| formula | symmetry | functional | V/N [Å^3/atom] |
|---|---|---|---|
| Li<sub>4</sub>NCl | R-3m | r²SCAN | 12.5 |